formula, symmetry, case, theory, remark, result
diffusion of the pair of substitutional S and a vacancy on Si sites along the (103)[010] symmetric tilt grain boundary in C11b MoSi2, -, -, DFT-PBEsol, not checked against measurements, point-defect segregation energy from bulk MoSi2 (negative if exothermic) -1.32 eV
gas-phase silylation Rh(hfac)(CO)2 + SiHCl3 → Rh(SiCl3)(CO)2 + Hhfac, -, "Hhfac: hexafluoroacetylacetone (enol), hfac: hexafluoroacetylacetonate", ωB97X-D3(BJ), an atom bridges the metal and another atom in the product, new H–O bond length in the second product 0.99 angstrom; second-product Mayer bond order for the newly created H–O bond 0.88
Ti5Si3, P63/mcm, Cl migration by the interstitial mechanism, PBEsol on rescaled r²SCAN geometries, not checked against measurements, activation barrier for 3D migration neglecting zero-point vibrational energy 6.43 eV; ZPE-corrected 3D migration barrier (ZPE from r2SCAN) 6.42 eV
non-crystalline In–Ga–Zn oxide with [In]:[Ga]:[Zn] = 4:1:1, -, "Zn atom (bonded to 5 O at 1.99 to 2.23 Å), defect-free, quenched sample 5", DFT (r2SCAN), "such values missed their lab check; a learned potential made the glass; the sign means little, as η is near 1", zinc-67 quadrupolar coupling C_Q 8.3 MHz; electric field gradient asymmetry parameter 0.90
GaSb (F-43m) at a substitutional Sn doping level of 2.7×10²⁰ cm⁻³ (Ga-site dopant fraction x = 1.56%), -, "periodic array of neutral dopants, at the undoped r2SCAN+rVV10 lattice, no spin-orbit coupling", TASK on r²SCAN geometries, not checked against measurements, ε_F − ε_c for rigid undoped-host bands at matched electron concentration 0.431 eV; D(E_F) for rigid bands of the pure host at matched electron density 2e+21 per eV per cm³
five-coordinate site of α-AlF3(01-12), -, "reaction Al(CF3COO)2* + F* + CF3COOH(g) → Al(CF3COO)3* + HF(g) at a top Al atom (originally bonded to 5 F), 1.92 nm² cell", HSE06-D3(BJ)//r²SCAN+rVV10, not checked against measurements; a state may be metastable, energy of reaction for ligand uptake 0.93 eV
clean Ir(111) surface, -, "surface Ir atom (bonded to 9 Ir, and to C of the adsorbate; 0.1 Å above the adsorbate-free surface's top heavy atom; one of 3 alike) beside intact adsorbed dicobalt hexacarbonyl tert-butylacetylene, coverage 0.63 per nm²", r²SCAN+rVV10, "partly dissociated, with a bond stretched by over 18%; at best metastable, as a reacted form is lower", minimum bond distance r_min(Ir–Ir) 2.67 angstrom; longest Ir–Ir bond 2.84 angstrom; Ir(surface)-C(adsorbate) bond distance 1.98 angstrom
H2O on CH2CHCH2-precovered Ru(0001) (2.9 CH2CHCH2/nm²), -, 1.02 nm² cell, rev-vdW-DF2, this method missed its lab check on clean surfaces, "adsorption energy, with more negative values meaning stronger binding -0.45 eV"
α-cristobalite SiO2(101) surface with 4.9 single silanol groups per nm², -, "band of the antisymmetric deformation of CH3 bonded to C (4 modes per cell) at the reacting site after the step O-HfCl3* + iPrOH → O-HfCl2(OiPr)* + HCl (earlier: HfCl4 binds at O-H and loses Cl as HCl), 1.6 nm² cell", rev-vdW-DF2, not checked against measurements; the product may have lower forms, IR intensity per cell from the dynamic dipole normal to the surface 7.4 km/mol
reaction Cu(iPr-amd)* + H* → Cu* + HiPr-amd* on Al-terminated θ-CuAl2(001) precovered with 16.4 H per nm², -, "1.83 nm² cell, HiPr-amd: N,N'-diisopropylacetamidine, iPr-amd: N,N'-diisopropylacetamidinate", r²SCAN+rVV10//rev-vdW-DF2, "the same calculation in rev-vdW-DF2 missed its lab check on clean surfaces' barriers; the surface itself rearranges; the layer rearranges into a higher form than its reference, and a lower one may exist; the barrier may be too high, as the path starts above the reactants' lowest state; may include a further rebuilding of the surface; the barrier may be too low, as DFT didn't follow the whole path", E_a relative to separately adsorbed reactants 2.12 eV
non-crystalline In–Ga–Zn oxide with [In]:[Ga]:[Zn] = 1:4:1, -, "O atom (bonded to 1 In and 2 Ga; 3.84 Å from the defect) at an O vacancy (charge 0; the missing O was bonded to 3 Ga; nearest metals Ga at 1.5 Å, Ga at 1.7 Å, Ga at 2.5 Å, Ga at 3.3 Å and Ga at 3.5 Å)", DFT (r2SCAN), not checked against measurements; a learned potential made the glass; with the core hole its sign may differ, O 1s BE shift (initial state only) vs. mean O BE of the defect-free film -0.29 eV; initial-state O 1s core-level binding energy shift relative to the same atom in the defect-free structure -0.03 eV
zinc-blende Si0.5Ge0.5, F-43m, "manganese at the silicon position, an ordered alloy, charge -1, spin 2, about Cs symmetry, nucleus: Mn with 4 Ge at 2.46 to 2.52 Å, part of the defect and with the most spin", DD-PBE0 on HSE06 geometries, "transition-metal guests' couplings missed their lab check; may be spin-contaminated; the orbital term is left out, and may be large", isotropic hyperfine constant a of ⁵⁵Mn -39.6 MHz; dipolar part T of the ⁵⁵Mn hyperfine interaction (A∥ = a_iso + 2T) -8.79 MHz
individual cobalt atom adsorbed on the (110) surface of tantalum under an equibiaxial compressive strain of 3%, -, -, r²SCAN+rVV10, this method missed its lab check on metal adatoms; functionals disagree on its spin, "adatom adsorption energy, E_ads = E(slab+atom) − E(slab) − E(atom) -4.688 eV"
amorphous In-Ga-O with In:Ga = 1:5, -, "Ga atom (neighbours O at 1.79, 1.80, 1.85 and 1.95 Å; nearest metal Ga at 2.73 Å; 2.97 Å from the defect) at interstitial H (charge +1; as a hydroxyl; nearest metals Ga at 2.4 Å, In at 2.6 Å, Ga at 2.7 Å, Ga at 2.9 Å and Ga at 3.0 Å)", DFT (r2SCAN), "not checked against measurements; a learned potential made the glass; without the cell's charged background, about 0.2 eV higher per unit of positive charge; with the core hole its sign may differ", Ga 1s BE shift (initial state only) vs. mean Ga BE of the defect-free film 0.02 eV; initial-state Ga 1s core-level binding energy shift relative to the same atom in the defect-free structure 0.24 eV
one Pb adatom on free-standing monolayer 1H-MoS2 with a pore made by emptying the three S columns around one ring, -, -, RPBE on r²SCAN+rVV10 geometries, the same calculation in r2SCAN+rVV10 missed its lab check, "binding energy at the most stable site, relative to the free atom (positive = bound) 3.85 eV; penetration transition-state energy vs. free atom -0.27 eV; energy relative to an adatom on the pristine sheet at its deepest site -3.26 eV; energy at the top of the pass-through path measured from the adatom state on the pristine monolayer 0.33 eV"
interstitial O near the a-HfO2/a-InGa3Zn2O8 interface, -, "0.0 Å into the amorphous HfO2 from interface 2, bonded to 2 O at charge +2, bonded to 2 Hf + 1 In + 1 Zn at charge -2", TASK, one site in one model; a metastable level in HSE06; the glass itself may hold the carrier; includes a wider rearrangement of the stack; the defect moves or rebonds away from this site; not converged with the cell's size; the same calculation in HSE06 missed its lab check, (-1/-2) charge transition level above the VBM of amorphous InGa3Zn2O8 0.21 eV
amorphous In-Zn-O with In:Zn = 2:1, -, "O atom (bonded to 1 In and 3 Zn; 2.60 Å from the defect) at interstitial H (charge -1; as H on metal; nearest metals Zn at 2.0 Å, In at 2.0 Å, Zn at 2.0 Å, Zn at 2.3 Å and Zn at 3.1 Å)", DFT (r2SCAN), "not checked against measurements; a learned potential made the glass; it may ionize in a larger cell; usually not the lowest form at this charge; without the cell's charged background, about 0.2 eV higher per unit of positive charge; with the core hole its sign may differ", O 1s BE shift (initial state only) vs. mean O BE of the defect-free film -0.02 eV; initial-state O 1s core-level binding energy shift relative to the same atom in the defect-free structure -0.08 eV
amorphous In-Ga-O with In:Ga = 1:2, -, "O atom (bonded to 1 In and 2 Ga; to 2 In and 2 Ga without the defect; 2.13 Å from the defect) at an O vacancy (charge 0; the missing O was bonded to 1 In and 2 Ga; nearest metals In at 1.6 Å, Ga at 1.7 Å, Ga at 2.4 Å, Ga at 3.2 Å and Ga at 3.7 Å)", DFT (r2SCAN), not checked against measurements; a learned potential made the glass; with the core hole its sign may differ, O 1s BE shift (initial state only) vs. mean O BE of the defect-free film -0.17 eV; initial-state O 1s core-level binding energy shift relative to the same atom in the defect-free structure -0.08 eV
ordered Ga0.875Al0.125As, F-43m, "ruthenium at the gallium position, an ordered alloy, on the 4a site with 4 As neighbours at a mean 2.46 Å, in the growth that favours it most, with chemical potentials relative to the elements of -0.6 eV for Ru and -0.53 eV for Ga", r²SCAN with HSE06 band edges, the defect may not keep this charge in a larger cell; not checked against measurements, "formation energy (charge -2, Fermi level at VBM) 5.45 eV"
GaN, -, "germanium at the gallium position complexed with fluorine at an interstitial site, charge +1, spin 1/2, about C1 symmetry, nucleus: Ge with 4 N at 1.89 to 1.91 Å, part of the defect, 4.11 Å from the atom with the most spin", PBEsol on HSE06 geometries, this charge is never the stable one; the isotropic part lacks core polarization, isotropic hyperfine coupling A_iso of the ⁷³Ge nucleus 0.11 MHz; ⁷³Ge axial hyperfine parameter b (defined by A∥ = a + 2b) -0.07 MHz
the gas-phase reaction GaMe2(GeH3) → GaMe2 + GeH3, -, -, a collision-limit estimate on r²SCAN-D4//PBE0-D3(BJ), not checked against measurements, upper bound on log10(k∞/s⁻¹) at 200 °C -12.1; upper bound on log10(k∞/s⁻¹) at 300 °C -7.0; upper bound on log10(k∞/s⁻¹) at 400 °C -3.4
baddeleyite (ZrO2), -, "chromium at the zirconium position, charge +1, spin 1/2, about C1 symmetry, nucleus: O with 1 Cr at 1.62 Å and 2 Zr at 2.43 to 2.58 Å, 1.62 Å from the atom with the most spin", r²SCAN on HSE06 geometries, -, ¹⁷O quadrupolar coupling constant C_Q 0.90 MHz; Voronoi spin population of the atom -0.136 electrons
single sodium atom on the (111) face of rhodium, -, -, DFT-PBEsol, the same calculation in r2SCAN+rVV10 missed its lab check on barriers, "ΔE_hop, easy direction 0.015 eV"
amorphous Ga-Zn-O with Ga:Zn = 1:5, -, "Zn atom (with a share of the trapped electrons; neighbours O at 1.92 and 2.07 Å; nearest metal Zn at 2.42 Å; 2.49 Å from the defect) at interstitial H (charge -1; as a hydroxyl; nearest metals Zn at 2.5 Å, Zn at 2.5 Å, Zn at 2.6 Å, Zn at 2.6 Å and Zn at 2.9 Å)", HSE06 on r²SCAN geometries, "such values missed their lab check; a learned potential made the glass; it may ionize in a larger cell; metals trap two of the electrons, and in HSE06 such forms are almost never as stable as charge +1; includes a lasting rearrangement of the glass", zinc-67 quadrupolar coupling C_Q 38.0 MHz; electric field gradient asymmetry parameter 0.64
phosphorus-doped oxide (PSG) with 1 P per 8 Si (Si32P4O74 cell), -, "reaction P=O + H2 → P(H)-OH of one molecule with one P=O bond, at one 1.45 Å bond picked for a low transition state, with the attacked P bonded to 4 O, and the double bond's O to 1 P", PBE0-D3(BJ) on r²SCAN+rVV10 geometries, the glass is a bond-switching model, calculated Γ-point band gap of the cell before the molecule is introduced 7.51 eV; calculated reactant-state energy gap of the cell at the Gamma point (molecule alongside) 7.56 eV; calculated cell bandgap at the Γ point after the reaction 7.58 eV
interstitial O near the interface of amorphous HfO2 on amorphous SiO2, -, "1.0 Å into the amorphous HfO2 from interface 2, bonded to 2 Hf + 1 O at charge +2, bonded to 2 Hf + 1 Si at charge -2", hybrid DFT (HSE06), one site in one model; the defect moves or rebonds away from this site; not converged with the cell's size; this method missed its lab check, defect effective U parameter centered on charge state -1 -0.73 eV
"aminated monoclinic HfO2(001), with 3.8 bridging NH2 and 3.8 bridging OH per nm², then modified (NH2 replaced by Cl: 0.9 per nm²)", -, "recoil ejection of HfCl from the surface, kick along the outward normal to the group HfCl as a whole, which has 5 Hf-O bonds to the surface and whose Hf lies 2.54 Å below the highest atom, 1.06 nm² cell at 0 K, one trajectory after a recoil of 17.14 eV, the departing fragment being the kicked atoms with any ligands that hung on them, less any that have broken away", r²SCAN molecular dynamics, "may be off, as the trajectory didn't conserve energy well", "F_restore on the departing fragment, t = 119.8 fs 2.52 eV/Å; F_restore on the departing fragment, t = 142.3 fs 1.39 eV/Å; F_restore on the departing fragment, t = 167.8 fs -0.41 eV/Å; F_restore on the departing fragment, t = 194.8 fs 1.87 eV/Å; F_restore on the departing fragment, t = 221.8 fs 0.62 eV/Å; F_restore on the departing fragment, t = 251.8 fs -0.24 eV/Å"
monoclinic As2Te3, -, "manganese at the arsenic position, on the 4i site with 6 Te neighbours at a mean 2.88 Å", r²SCAN+rVV10, -, "d_min(Mn–Te), q = +1 2.65 angstrom; distance of the Mn atom from the lattice site, charge +1 0.10 angstrom; d_min(Mn–Te), q = 0 2.67 angstrom; distance of the Mn atom from the lattice site, charge 0 0.13 angstrom; d_min(Mn–Te), q = -1 2.81 angstrom; distance of the Mn atom from the lattice site, charge -1 0.07 angstrom"
surface reaction TiCl4* + H* ⟶ TiCl3* + HCl* over Al-terminated Al3Ti(110) with 17.1 nm⁻² of preadsorbed H, -, 1.4 nm² cell, harmonic transition-state theory on r²SCAN+rVV10//rev-vdW-DF2, "the same calculation in rev-vdW-DF2 missed its lab check on clean surfaces' barriers; an adsorbed state may be short-lived; the barrier may be far too high, as the path may not begin at the reactant's lowest pose; the surface itself rearranges; the layer rearranges into a higher form than its reference, and a lower one may exist; the search may have missed a lower arrangement of the layer; may be too fast, as any rise to the separated fragments isn't counted", log10 of the forward reaction rate per site in s⁻¹ at unit coverages and 200 °C -14.5; log10 of the forward reaction rate per site in s⁻¹ at unit coverages and 300 °C -9.7; log10 of the forward reaction rate per site in s⁻¹ at unit coverages and 400 °C -6.3
"post-reactive complex for RuOF4 + Zn(C2H5)2 → RuO(C2H5)F3 + Zn(C2H5)F (ligand exchange, gas phase)", -, singlet, PBE0-D3(BJ)//ωB97X-D3(BJ), not checked against measurements, 298 K enthalpy referenced to the isolated reactants -253.7 kJ mol⁻¹
Ti(OiPr)4 adsorbed on bare Ti(0001), -, "coverage 0.64 per nm², intact", r²SCAN+rVV10, "partly dissociated, with a bond stretched by over 18%; the slab's magnetism is unchecked; the slab's magnetism is probably much exaggerated; at best metastable, as a reacted form is lower in r2SCAN+rVV10", "adsorbate-induced work-function shift, Δφ -1.51 eV; unsigned net spin moment of the adsorbate by Hirshfeld population analysis 1.21 μ_B"
interstitial B at the Σ3 (112)[1-10] symmetric tilt grain boundary in L12 Al3Sc, -, 0.61 solute atoms per nm², r²SCAN + Landauer transport, this method missed its lab check on pure metals' clean boundaries; may not be converged, solute contribution to the specific grain boundary resistance 0.030 fΩ m²; specific resistance 1.81 fΩ m²; average probability of electron reflection 50.4 %; specific Landauer conductance (per unit area) 0.2788 ×10¹⁵ S/m²